Simulation summary

Neutral antisite molybdenum on the nickel sublattice (Mo_Ni) in MoNi3 (Pm-3n, cubic) (32-site supercell, μ_Ni at the Ni-rich limit) was studied in DFT-PBEsol (remark: doubtful), where its defect formation energy equals 1.8 eV.

A neutral native silver interstitial (Ag_i) in Ba3Pd2Ag7 (C2/m, monoclinic) (36-atom supercell, referenced to the pure elements) was studied in DFT (LDA) (remark: doubtful: it includes the strain energy of another functional's geometry), where its defect formation energy equals 1.7 eV.